| Crystal | Case | Method | Remark | Result |
|---|---|---|---|---|
| amorphous gallium-zinc oxide (1:1 Ga:Zn) | O atom (bonded to 2 Ga and 2 Zn; to 1 Ga and 2 Zn without the defect; 2.76 Å from the defect) at interstitial H (charge -1; as a hydroxyl; nearest metals Ga at 2.4 Å, Ga at 2.6 Å, Zn at 2.7 Å, Ga at 2.8 Å and Ga at 2.8 Å) | HSE06 on r2SCAN geometries | such values missed their lab check; a learned potential made the glass; metals trap two of the electrons; the sign means little, as η is near 1 | ¹⁷O QCC (C_Q) -3.19 MHz |
| amorphous In-Ga-Zn oxide (In:Ga:Zn = 1:1:4) | O atom (neighbours Ga at 1.94 Å (which has 4 O), Zn at 1.97 Å (4 O), Zn at 2.06 Å (4 O), Zn at 2.13 Å (4 O); 2.93 Å from the defect) at an O vacancy holding one H (charge +1; as H on metal; the missing O was bonded to 1 Ga and 2 Zn; nearest metals Ga at 1.8 Å, Zn at 2.1 Å, Zn at 2.8 Å, Zn at 3.2 Å and Zn at 3.3 Å) | LAK on r2SCAN geometries | such values missed their lab check; a learned potential made the glass | ¹⁷O QCC (C_Q) 2.58 MHz; asymmetry parameter η of the electric field gradient tensor 0.46 |
| amorphous In-Ga oxide (In:Ga = 1:5) | O atom (bonded to 3 Ga; 3.02 Å from the defect) at an O vacancy holding one H (charge -1; as H on metal; the missing O was bonded to 3 Ga; nearest metals Ga at 1.9 Å, Ga at 2.1 Å, Ga at 2.2 Å, Ga at 3.2 Å and Ga at 3.3 Å) | HSE06 on r2SCAN geometries | such values missed their lab check; a learned potential made the glass; metals trap two of the electrons, and in HSE06 such forms are almost never as stable as charge +1 | ¹⁷O QCC (C_Q) 5.04 MHz |
| amorphous In-Ga-Zn-O (In:Ga:Zn = 3:2:1) | O atom (neighbours Zn at 1.98 Å (which has 4 O), In at 2.09 Å (5 O), In at 2.15 Å (5 O), In at 2.43 Å (5 O); 2.58 Å from the defect) at interstitial H (charge -1; as H on metal; nearest metals Zn at 1.8 Å, In at 1.8 Å, In at 2.7 Å, Zn at 3.3 Å and Zn at 3.3 Å) | DFT (r2SCAN) | such values missed their lab check; a learned potential made the glass; usually not the lowest form at this charge | ¹⁷O QCC (C_Q) 1.57 MHz; asymmetry parameter η of the electric field gradient tensor 0.22 |
| amorphous In-Ga-Zn-O (In:Ga:Zn = 5:1:3) | O atom (bonded to 1 In, 1 Ga and 2 Zn; 3.03 Å from the defect) at interstitial H (charge -1; as a hydroxyl; nearest metals Zn at 2.3 Å, Zn at 2.4 Å, In at 2.5 Å, Zn at 2.7 Å and Ga at 2.8 Å) | DFT (r2SCAN) | such values missed their lab check; a learned potential made the glass; the structure isn't a minimum in HSE06; it may ionize in a larger cell; metals trap two of the electrons, and in HSE06 such forms are almost never as stable as charge +1; includes a lasting rearrangement of the glass | ¹⁷O QCC (C_Q) -2.40 MHz; asymmetry parameter η of the electric field gradient tensor 0.58 |
| amorphous InGaZnO4 | O atom (bonded to 2 Ga and 2 Zn; 3.35 Å from the defect) at an O vacancy with one H 2.7 Å away (charge -1; as H on metal; the missing O was bonded to 1 In and 3 Zn; the metals nearest to the vacant site are In at 1.4 Å, Zn at 2.2 Å, Zn at 2.4 Å, Zn at 3.0 Å and In at 3.2 Å) | DFT (r2SCAN) | such values missed their lab check; a learned potential made the glass; metals trap two of the electrons, and in HSE06 such forms are almost never as stable as charge +1; includes a lasting rearrangement of the glass; the sign means little, as η is near 1 | ¹⁷O QCC (C_Q) 4.31 MHz; asymmetry parameter η of the electric field gradient tensor 1 |
| non-crystalline Ga2O3 | O atom (bonded to 3 Ga; 2.28 Å from the defect) at interstitial H (charge -1; as H on metal; nearest metals Ga at 1.6 Å, Ga at 1.8 Å, Ga at 2.8 Å, Ga at 2.8 Å and Ga at 3.0 Å) | HSE06 on r2SCAN geometries | such values missed their lab check; a learned potential made the glass; usually not the lowest form at this charge; includes a lasting rearrangement of the glass | ¹⁷O QCC (C_Q) 4.08 MHz |
| amorphous indium-gallium oxide (2:1 In:Ga) | O atom (bonded to 2 In and 1 Ga at 1.88 to 2.24 Å), no defects, quench #6 | r2SCAN with semicore states | such values missed their lab check; a learned potential made the glass | ¹⁷O QCC (C_Q) 4.42 MHz |
| amorphous In-Ga-Zn-O (In:Ga:Zn = 1:2:1) | O atom (bonded to 1 In and 2 Ga at 1.84 to 2.41 Å), no defects, quench #5 | r2SCAN with semicore states | such values missed their lab check; a learned potential made the glass | ¹⁷O QCC (C_Q) 5.47 MHz |
| amorphous In-Ga oxide (In:Ga = 3:1) | O atom (bonded to 4 In at 2.17 to 2.25 Å), defect-free, quenched sample 7 | r2SCAN with semicore states | such values missed their lab check; a learned potential made the glass; the sign means little, as η is near 1 | ¹⁷O QCC (C_Q) 1.45 MHz |
| amorphous indium-zinc oxide (5:1 In:Zn) | O atom (bonded to 4 In; 3.88 Å from the defect) at an O vacancy holding two H (charge 0; as two H on metals; the missing O was bonded to 3 In; nearest metals In at 1.8 Å, In at 2.2 Å, In at 2.3 Å, In at 3.1 Å and In at 3.3 Å) | HSE06 on r2SCAN geometries | such values missed their lab check; a learned potential made the glass; includes a lasting rearrangement of the glass | ¹⁷O QCC (C_Q) 2.64 MHz |
| amorphous indium-gallium oxide (1:2 In:Ga) | O atom (bonded to 2 In and 1 Ga at 1.84 to 2.29 Å), no defects, quench #8 | LAK on r2SCAN geometries | such values missed their lab check; a learned potential made the glass | ¹⁷O QCC (C_Q) 4.96 MHz |
| amorphous In-Ga oxide (In:Ga = 1:1) | O atom (bonded to 2 In and 1 Ga at 1.90 to 2.05 Å), defect-free, quenched sample 7 | r2SCAN with semicore states | such values missed their lab check; a learned potential made the glass | ¹⁷O QCC (C_Q) 2.02 MHz |
| amorphous gallium-zinc oxide (2:1 Ga:Zn) | O atom (bonded to 1 Ga and 3 Zn; 3.96 Å from the defect) at interstitial H (charge -1; as a hydroxyl; nearest metals Zn at 2.3 Å, Ga at 2.4 Å, Ga at 2.5 Å, Ga at 2.7 Å and Ga at 2.8 Å) | LAK on r2SCAN geometries | such values missed their lab check; a learned potential made the glass; metals trap two of the electrons; includes a lasting rearrangement of the glass | ¹⁷O QCC (C_Q) -2.53 MHz |
| amorphous In-Ga-Zn-O (In:Ga:Zn = 1:3:2) | O atom (bonded to 3 Ga at 1.83 to 2.00 Å), no defects, quench #6 | LAK on r2SCAN geometries | such values missed their lab check; a learned potential made the glass | ¹⁷O QCC (C_Q) 3.49 MHz |
| amorphous In-Ga-Zn oxide (In:Ga:Zn = 2:1:1) | O atom (bonded to 3 In and 1 Ga at 1.92 to 2.36 Å), defect-free, quenched sample 8 | r2SCAN with semicore states | such values missed their lab check; a learned potential made the glass; the sign means little, as η is near 1 | ¹⁷O QCC (C_Q) 3.46 MHz |
| amorphous indium-zinc oxide (1:1 In:Zn) | O atom (bonded to 3 In at 2.11 to 2.14 Å), no defects, quench #6 | LAK on r2SCAN geometries | such values missed their lab check; a learned potential made the glass | ¹⁷O QCC (C_Q) 3.73 MHz |
| amorphous In-Ga-Zn oxide (In:Ga:Zn = 4:1:1) | O atom (bonded to 3 In; 3.45 Å from the defect) at interstitial H (charge -1; as a hydroxyl; nearest metals In at 2.6 Å, In at 2.7 Å, In at 2.8 Å, Zn at 3.2 Å and In at 3.2 Å) | DFT (r2SCAN) | such values missed their lab check; a learned potential made the glass; it may ionize in a larger cell; metals trap two of the electrons, and in HSE06 such forms are almost never as stable as charge +1 | ¹⁷O QCC (C_Q) 4.95 MHz; asymmetry parameter η of the electric field gradient tensor 0.23 |
| amorphous gallium-zinc oxide (1:2 Ga:Zn) | O atom (bonded to 4 Zn at 1.94 to 2.08 Å), no defects, quench #3 | r2SCAN with semicore states | such values missed their lab check; a learned potential made the glass | ¹⁷O QCC (C_Q) 2.47 MHz |
| amorphous In-Ga-Zn-O (In:Ga:Zn = 2:1:3) | O atom (bonded to 2 In and 2 Zn at 1.99 to 2.24 Å), no defects, quench #7 | LAK on r2SCAN geometries | such values missed their lab check; a learned potential made the glass | ¹⁷O QCC (C_Q) -2.49 MHz |
| amorphous In-Ga-Zn-O (In:Ga:Zn = 1:4:1) | O atom (bonded to 2 Ga and 1 Zn; to 2 Ga and 2 Zn without the defect; 1.90 Å from the defect) at an O vacancy holding two H (charge +2; as one H on metal and a hydroxyl; the missing O was bonded to 1 In, 1 Ga and 1 Zn; nearest metals Ga at 2.1 Å, Zn at 2.2 Å, In at 2.7 Å, Ga at 2.8 Å and Zn at 3.1 Å) | DFT (r2SCAN) | such values missed their lab check; a learned potential made the glass | ¹⁷O QCC (C_Q) 4.58 MHz; asymmetry parameter η of the electric field gradient tensor 0.05 |
| amorphous indium-zinc oxide (2:1 In:Zn) | O atom (bonded to 4 In; 2.86 Å from the defect) at an O vacancy holding one H (charge +1; as H on metal; the missing O was bonded to 3 In and 1 Zn; nearest metals In at 2.3 Å, In at 2.4 Å, In at 2.4 Å, Zn at 2.7 Å and In at 2.9 Å) | LAK on r2SCAN geometries | such values missed their lab check; a learned potential made the glass; the structure isn't a minimum in HSE06; includes a lasting rearrangement of the glass; the sign means little, as η is near 1 | ¹⁷O QCC (C_Q) 1.44 MHz |
| amorphous gallium-zinc oxide (5:1 Ga:Zn) | O atom (bonded to 3 Ga at 1.85 to 1.87 Å), no defects, quench #8 | r2SCAN with semicore states | such values missed their lab check; a learned potential made the glass | ¹⁷O QCC (C_Q) 6.01 MHz |
| non-crystalline In2O3 | O atom (bonded to 4 In; 3.85 Å from the defect) at interstitial H (charge +1; as a hydroxyl; nearest metals In at 2.4 Å, In at 2.7 Å, In at 2.8 Å, In at 2.9 Å and In at 3.7 Å) | HSE06 on r2SCAN geometries | such values missed their lab check; a learned potential made the glass | ¹⁷O QCC (C_Q) 3.36 MHz |